Simulation summary

TASK run on interstitial H near the orthorhombic HfO2(100)/amorphous SiO2 interface, distance to interface 2 = 2.8 Å, in a-SiO2, CN(O) = 1 at q = +1, CN(Hf) = 1 and CN(Si) = 1 at q = -1 (remark: one site in one model; shallow levels aren't counted; its depth differs with its charge) finished: lowest-energy charge state with the Fermi level at the valence-band maximum of orthorhombic HfO2 = 1 e, favored charge state at EF = EC of orthorhombic HfO2 = -1 e
HISS run on baddeleyite (zirconia), Ag_Zr center, total magnetic moment 1 μB for q = -2 and 0 μB for q = -3 (remark: such barriers missed their lab check, and real ones can be far lower) finished: classical thermal barrier for electron capture from the 1D configuration-coordinate model, starting charge state -2 = 0.44 eV, Marcus activation energy for electron capture by the defect in charge state -2 = 0.42 eV
rev-vdW-DF2 run on transition state for diffusion of P into the Si/Ti-terminated C54-TiSi2(131) surface, axes a < b < c, 1.4 P atoms/nm², between its most stable site up to 2.15 Å deep and that 2.15 to 4.3 Å deep (remark: the saddle leads to a state with a displaced host atom) finished: lower of the two P vibrational frequencies perpendicular to the path (host atoms fixed) = 292 cm^-1, wavenumber ν̃ of the higher of two localised P modes across the path in a static lattice = 407 cm^-1
HSE run on alpha-Al2O3 (space group R-3c), C on O's site next to Mg on Al's site, charge 0, spin 1/2, about C1 symmetry finished: total spin population on the Al atoms = 0.07 electrons, total spin population on the C atoms = 0.70 electrons, total spin population on the Mg atoms = 0.03 electrons, total spin population on the O atoms = 0.20 electrons
RPBE on r²SCAN geometries run on Ru2Al3 (space group I4/mmm), Pd migration by the vacancy mechanism, starting from Pd on Al's site and a vacancy of Al, whose lowest pair has Pd moved to Ru's site (remark: not checked against measurements; an upper bound; activation energies built on it missed their lab check) finished: migration barrier within the (001) plane = 1.24 eV, upper limit on the migration energy for diffusion in all three dimensions = 2.74 eV, E_saddle,max (solute hops) − E_min (solute–vacancy pair) = 0.42 eV
ωB97X-D3(BJ) run on gas-phase oxidative addition Rh(MeCp) + GeH4 → RhH(GeH3)(MeCp) (remark: a species has a lower, rearranged form; a species has a lower isomer) finished: entropy of reaction at 298 K and 1 bar = -154.9 J/(mol K), ZPE contribution to the enthalpy of reaction = 7.8 kJ/mol
r²SCAN ΔSCF run on non-crystalline In–Ga–Zn oxide with [In]:[Ga]:[Zn] = 10:1:1, nearest metal to an H on metal at an O vacancy holding one H (charge +1) (remark: not checked against measurements; a learned potential made the glass; without the cell's charged background, about 0.2 eV higher per unit of positive charge) finished: avg. ΔBE(In 3d) (15 In sites, vs. mean In BE of the defect-free film) = 0.35 eV, In 3d CLS (min. of 15 In sites, site BE minus average In BE in the defect-free film) = 0.13 eV, In 3d chemical shift with respect to the average In 3d binding energy in the defect-free film, highest of 15 sites where that atom is indium = 0.64 eV, mean core-level binding-energy shift ΔEB of In 3d (10 sites bonded to 4 O and 1 H, zero at the In average of the defect-free film) = 0.30 eV
PBE0-D3(BJ)/SMD//B3LYP-D4 with no outer waters run on reaction [RuO(OH)4] + C2H4O2 ⇌ [RuO2(C2H3O2)(OH)(H2O)] + H2O in aqueous solution, ligand, in any protonation state: acetate (remark: not checked against measurements, and ωB97M-V/SMD's mean absolute error on binding constants is 9.3 log units) finished: common logarithm of the reaction equilibrium constant at 25 °C = -2.1
HISS + one-dimensional multiphonon theory with HSE06 coupling run on 4H-silicon carbide, (H_i + As_Si) complex, quasi-cubic (k) Si site, total magnetic moment 1 μB for q = +1 and 0 μB for q = 0, metastable configuration for q = 0 (remark: one charge is never the lowest (negative U); other routes probably dominate; such values missed their lab check badly, and real capture can be far faster) finished: direct MPE electron capture cross section at 300 K (initial charge +1) = 2.7e-20 cm²
r²SCAN-D4/SMD//B3LYP-D4 with no outer waters run on aqueous conversion of [Pb(C2H7NO)2(H2O)]²⁺ (roughly square pyramidal, singlet, ligand bound by 2 alcohol OH and 2 amine N, protonated at coordinated alcohol O ×2) to [Pb(C2H7NO)2(H2O)2]²⁺ (square pyramidal, singlet, ligand bound by 1 alcohol OH and 2 amine N, protonated at alcohol O and coordinated alcohol O), balanced by liquid water; ligand, in any protonation state: ethanolamine (remark: not checked against measurements) finished: standard Gibbs energy change (ΔG°, 25 °C) = 17.6 kJ/mol
a mean-field microkinetic model on r²SCAN+rVV10//rev-vdW-DF2 (worse than guessing on published processes) run on cobalt thermal ALD on the Co(0001) surface by alternating Co(CH2CHCH2)(CO)3 and O2 pulses, doses: 10 Pa for 2 s then 100 Pa for 10 s, with 5 s purges (remark: this model missed its lab check; the growth of metal is probably false, as such processes give oxides; the model has no sink for the precursor's carbon, so any that stays limits growth; saturation is unsure, as dense layers rebuild the surface; self-limited growth) finished: net areal density of Co atoms added per cycle at 200 °C = 4.5 atoms/nm²
HSE run on zinc-blende SiGe (space group F-43m), P on Ge's site next to a vacancy of Ge, an ordered alloy, net spin 0 μB at charge +1 and 1 μB at charge 0, in a metastable form at charge 0 (remark: the same atoms are lower as another defect; from an extrapolated curve; such barriers missed their lab check, and real ones can be far lower) finished: classical thermal barrier for electron capture from the 1D configuration-coordinate model, starting charge state +1 = 1.77 eV, classical h⁺ capture barrier (CCD curve crossing, q_initial = 0) = 0.00 eV
r²SCAN+rVV10 run on hydrogen-covered Si(001) (2×1 reconstruction, lateral strain −3.0%), neutral S atom on Si's site, simulation cell of area 2.22 nm² (remark: this method missed its lab check; a carrier lies partly on the slab's underside; a state is metallic, and so sensitive to the k-mesh) finished: segregation energy from the ninth atomic layer to the top atomic layer, with that site's H gone to the gas as ½ H2 (negative if favourable) = -1.24 eV
optB88-vdW on rev-vdW-DF2 geometries run on adsorbate-free RuO2(110), ordered monolayer of the phosphonic acid C18H39O3P (R-PO(OH)2 → RPO3H* + H*, R = octadecyl, H* on a surface anion), 1-molecule cell, 2.55 molecules/nm² (remark: not checked against measurements; r2SCAN+rVV10's magnetism here may be an artefact; without spin, though the layer may be magnetic) finished: energy of reaction per attached molecule starting from the unfunctionalised substrate and the gas (negative if downhill) = -5.69 eV
optB88-vdW//rev-vdW-DF2 run on reaction HCOOH* → HCO* + OH* on Ru(0001) precovered with 1.3 cod per nm², 1.59 nm² cell, cod: 1,5-cyclooctadiene (remark: not checked against measurements) finished: reaction energy with each species adsorbed separately = -0.49 eV
r²SCAN+rVV10//rev-vdW-DF2 run on Al(C2H5)2Cl adsorbed on the Al-terminated Ni2Al3(10-11) surface (remark: the same calculation in rev-vdW-DF2 missed its lab check) finished: surface binding energy of the adsorbate, Eb (negative if bound) = -1.91 eV, formation energy relative to Al(s), CH4(g), HCl(g) and H2(g) = 0.11 eV
r²SCAN+rVV10 run on hydroxylated monoclinic HfO2(-111), with 2.3 terminal OH and 2.3 bridging OH per nm², band of the O-H stretch of hydrogen-bonded OH bonded to two Hf (2 modes per cell) at the reacting site before the step O-H* + MoF6 → O-MoF5* + HF, 1.3 nm² cell (remark: other bonds also changed, which the equation doesn't show) finished: d_avg of the bonds involved in the stretching mode = 0.997 Å, longitudinal Cartesian force constant between the bonded atoms = 34.0 eV/Å², H···O hydrogen-bond length = 1.73 Å
LAK on r²SCAN geometries run on F-43m GaAs host with antimony incorporated at 3.12% of the arsenic lattice positions (6.9×10²⁰ cm⁻³), periodically repeated neutral dopants, lattice constants fixed at the undoped r2SCAN values, no SOC (remark: not checked against measurements) finished: host-core-aligned shift of the valence band maximum (VBM) with doping = 0.047 eV, fraction of spectral weight preserved at the valence band edge = 98 %, Sb contribution to the valence band maximum = 6.1 %, change in CBM energy due to doping, with the host atom cores as reference = 0.022 eV, retained spectral weight at the conduction band minimum (CBM) = 91 %, Sb character of the CBM = 0.4 %
transition-state theory on RPBE//r²SCAN+rVV10 run on α-AlF3(11-20) slab, ligand transfer F* + HI → I* + HF, which hands I to a top Al atom (originally bonded to 5 F), cell area 1.39 nm² (remark: r2SCAN+rVV10 missed its lab check on barriers; the products lie above the transition state) finished: log10 of the reaction rate per free site (s⁻¹) from the gas at 1 Torr and 150 °C = -2.8, log10 of the reaction rate per free site (s⁻¹) from the gas at 1 Torr and 250 °C = -1.9, log10 of the reaction rate per free site (s⁻¹) from the gas at 1 Torr and 350 °C = -1.2
r²SCAN run on AlSb (space group F-43m), S on Sb's site, charge +1 finished: off-center displacement of S = 0.01 Å
r²SCAN run on hexagonal gallium nitride, (S_N + P_N) complex, charge state +1 (remark: such values missed their lab check, which had only other elements) finished: initial-state Ga 2p BE shift vs. pristine bulk (one atom, 1.5 Å from defect center) = 0.91 eV, average change in gallium 2p binding energy from its perfect-crystal value for 2 atoms 2.7 Å from the defect center (initial-state approximation) = 0.45 eV, average change in gallium 2p binding energy from its perfect-crystal value for 2 atoms 2.8 Å from the defect center (initial-state approximation) = 0.85 eV, initial-state ΔBE(Ga 2p) w.r.t. perfect crystal (one atom at r = 3.7 Å from defect center, 3rd highest value of 3 site types at this r) = 0.38 eV, initial-state Ga 2p core-level shift (ΔBE) from pristine bulk for one atom in the shell 3.7 Å from the defect center, ranked 2nd of the shell's 3 site classes by decreasing value = 0.48 eV, initial-state Ga 2p BE shift vs. pristine bulk (one atom at 3.7 Å from the defect center, highest-valued of 3 distinct environments there) = 0.83 eV
r²SCAN with half a core hole run on Ga-Zn-O in the amorphous phase (Ga:Zn at. ratio 1:2), O atom (neighbours Ga at 1.83 Å (which has 4 O), Zn at 1.91 Å (4 O), Zn at 1.91 Å (4 O)), lower-energy rearrangement of defect-free quenched sample 7, with a broadening of 1 eV, photon energies calibrated to the peak measured for ZnO (remark: such values missed their lab check; a learned potential made the glass) finished: photon energy at which the O K-edge absorption cross section first reaches 0.25 Mb = 532.26 eV, O K-edge absorption centroid position in the 528–548 eV window = 539.20 eV, O K-edge XAS peak position (1st of 3 peaks) = 536.6 eV, hν at the 2nd of 3 O K-edge absorption maxima = 539.6 eV, E_peak (O K-edge absorption, peak 3 of 3) = 545.5 eV
HSE run on zincblende indium antimonide (space group F-43m), Cd_In center finished: distance between Cd and its nearest neighbor Sb in the -1 charge state = 2.79 Å, off-center displacement of Cd (charge state -1) = 0.01 Å
r²SCAN run on dinickel silicide (space group Pnma), molybdenum diffusion via vacancies, substitutional on the Ni site, paired with a Ni vacancy, b < a < c setting, chemical potentials limited by the elemental phases or spontaneous vacancy formation, competing compounds neglected (remark: this method missed its lab check; diffusion in real samples may be far faster) finished: diffusion activation energy at the equilibrium vacancy concentration under Ni-rich conditions = 2.85 eV, diffusion activation energy at the equilibrium vacancy concentration under Si-rich conditions = 2.06 eV